DFT results

Mo(110) (bare) against a-Si3N4 terminated by NH2 at 4.3 per nm² and NH at 4.3 per nm², initial uptake of bis(cyclopentadienyl)dihydridomolybdenum after the inhibitor bis(dimethylamino)dimethylsilane (100 Pa; a full layer wherever it stays), P_prec = 10 Pa
functional: transition-state theory on optB88-vdW//r²SCAN+rVV10 (no better than guessing on published processes)
remark: r2SCAN+rVV10 missed its lab check on sticking probabilities; first steps on ideal surfaces, not a film's selectivity; one patch of a glass that a learned potential made; the slab has a lower form; this approach missed its lab check on selectivity; uptake on Mo(110) is rough
orders of magnitude by which uptake on Mo(110) is faster than on Si3N4 at 150 °C: 4.5
orders of magnitude by which uptake on Mo(110) is faster than on Si3N4 at 250 °C: 3.7
orders of magnitude by which uptake on Mo(110) is faster than on Si3N4 at 350 °C: 3.3